r²SCAN predicts that Sr3Sc2O6 (I4/mmm) has a density of 4.51 g/cm³, an energy above competing phases of 35 meV/atom and a cohesive energy of 6.14 eV/atom. GGA-PBEsol gives MoIr₅Pt₃ (R3̄m) a magnetic moment of 0.0 μB per atom. r²SCAN predicts that Ba3LaBC25F5 (P1) has a magnetic moment of 0.0 μB per atom. r²SCAN gives a SrAgCuSiTe₄(001) slab (I4̄) (remark: perhaps lowered by a distortion) a surface energy of 0.4 J/m². HSE gives YSc₇V₈O₃₂ (I4̄2m) a magnetic moment of 0.0 μB per atom. r2SCAN+D4 gives Lu₂YC (R3̄m) an elongation of the equilibrium shape of 1, a flatness of the equilibrium shape of 1.16, a mean surface energy of the equilibrium shape of 1.19 J/m² and a formation energy of a 5 nm particle of -0.125 eV per atom. HSE gives CaTe2O2F10 (P-1) a calculated band gap of 5.1 eV. r²SCAN predicts that a Fe₃CoAl₄(110) slab (P4/mmm) has a surface energy of 2.2 J/m². HSE gives ZnIn₂SnN₄ (Pmn2₁) a calculated band gap of 1.1 eV. r²SCAN predicts that Li₂Co₅O₁₀ (C2/m) has a volume of 10 Å³ per atom. r²SCAN gives a Mg₃NiTi₄O₁₂(101̄1) slab (R3̄) a surface energy of 1.3 J/m². rev-vdW-DF2 gives Hf2CCl2 (R-3m) a barrier to sliding of 1.05 meV/Å² and a barrier to sliding, at the harder gap if there are two of 1.05 meV/Å². r²SCAN gives a Sr₄Ni₃O₁₀(010) slab (P2₁/c) (on: anion) an adsorption energy of H on an anion of -2.47 eV. r²SCAN gives a Cd₁₅Zn₁₆AlPTe₃₁(101̄) slab (P1) a surface energy of 0.3 J/m². revTPSS gives Cu₂P (Fm3̄m) a volume of 13 Å³ per atom. r²SCAN predicts that the (0001) surface of GaHfO3 (P-31m) has a surface energy of 1.2 J/m². r²SCAN gives chalcopyrite lithium aluminum telluride a density of 3.98 g/cm³ and a cohesive energy of 3.28 eV/atom. r²SCAN predicts that an Y₅GaS₄(110) slab (I4/m) has a work function of 2.3 eV. r2SCAN+rVV10 gives MgAlAsTe (Pca2₁) a magnetic moment of 0.0 μB per atom. r²SCAN predicts that LiZr₃Al₂N (Fd3̄m) has a density of 5.00 g/cm³, an energy above competing phases of 49 meV/atom, a cohesive energy of 5.21 eV/atom and a states at Fermi level of 0.69 per eV per atom. r²SCAN gives AgFeCl₃ (R3̄) a density of 4.11 g/cm³, an energy above competing phases of 12 meV/atom and a cohesive energy of 3.19 eV/atom. r2SCAN+U predicts that Mg₃FeO₄ (Pm3̄m) has a shear modulus of 84 GPa and a Young's modulus of 217 GPa. r²SCAN gives Cs₂TeBr₂F₄ (P1̄) a shear modulus of 3 GPa and a Young's modulus of 8 GPa. HSE predicts that Ba₃Bi₂(PO₄)₄ (C2/c) has a calculated least direct gap of 5.60 eV, a calculated band gap with spin-orbit coupling of 4.83 eV, a density of 5.35 g/cm³ and an energy above competing phases of -13 meV/atom. r²SCAN predicts that Rb₄Nb₉O₁₆ (Cm) has a magnetic moment of 0.0 μB per atom. r²SCAN predicts that the (110) surface of Cs2HfO3 (Cmcm) has a surface energy of 0.3 J/m². HSE gives NaYP₂S₆ (P1̄) a calculated least direct gap of 3.61 eV and a calculated band gap with spin-orbit coupling of 3.57 eV. r²SCAN gives ScZr2V3N3 (P4/mmm) a magnetic moment of 0.0 μB per atom. r²SCAN predicts that Hf₆C₅ (C2/m) has a shear modulus of 166 GPa and a Young's modulus of 394 GPa. r²SCAN gives an ordered W₀.₅Mo₀.₅(110) slab (Cmmm) a surface energy of 3.4 J/m². r²SCAN gives LiMg₄RhF₁₂ (I4₁md) a density of 3.66 g/cm³ and a cohesive energy of 4.65 eV/atom. r²SCAN gives a Sc₂Co₃Al₉(100) slab (C2/c) (spin-unpolarized) a surface energy of 2.0 J/m².